First-principles data

With HSE06 hybrid DFT, we obtain for Pd on Zr's site in monoclinic ZrO2 (space group P21/c) (charge -1, spin 1/2, about C1 symmetry, nucleus: O with 1 Pd at 1.97 Å and 2 Zr at 2.06 to 2.09 Å, 1.97 Å from the atom with the most spin) a ¹⁷O hyperfine coupling (Axx + Ayy + Azz)/3 of -9.79 MHz, a ¹⁷O dipolar hyperfine coupling T (A∥ = a_iso + 2T) of -3.69 MHz, a ¹⁷O quadrupole coupling constant of -6.56 MHz, a quadrupolar asymmetry parameter ηQ of 0.36, a spin density integrated over the atom's Voronoi cell of 0.017 electrons and a s-orbital spin population in the atom's PAW sphere of 0.001 electrons.
With PBEsol on HSE06 geometries, we obtain for La on Al's site next to Y on Al's site in alpha-Al2O3 (space group R-3c) (charge +1, spin 1/2, about C1 symmetry, nucleus: O with 3 Al at 1.87 to 1.97 Å, 1 O at 2.12 Å and 1 Y at 2.51 Å, with the most spin) a ¹⁷O hyperfine coupling (Axx + Ayy + Azz)/3 of -37.1 MHz, a ¹⁷O dipolar hyperfine coupling T (A∥ = a_iso + 2T) of -59.3 MHz, a ¹⁷O quadrupole coupling constant of -4.83 MHz and a spin density integrated over the atom's Voronoi cell of 0.373 electrons.
Calculations on a defect pair of lanthanum replacing hafnium and yttrium replacing hafnium in HfO2 (space group #29) (charge -1, spin 1/2, about C1 symmetry, nucleus: O with 3 Hf at 2.11 to 2.24 Å and 1 La at 2.43 Å, 4.59 Å from the atom with the most spin) with HSE06 hybrid DFT (remark: this charge is never the stable one; the electron may be partly the host's own) yield a ¹⁷O hyperfine coupling (Axx + Ayy + Azz)/3 of -3.49 MHz, a ¹⁷O dipolar hyperfine coupling T (A∥ = a_iso + 2T) of -2.60 MHz, a ¹⁷O quadrupole coupling constant of -1.61 MHz, a quadrupolar asymmetry parameter ηQ of 0.87, a spin density integrated over the atom's Voronoi cell of 0.014 electrons and a s-orbital spin population in the atom's PAW sphere of 0.001 electrons.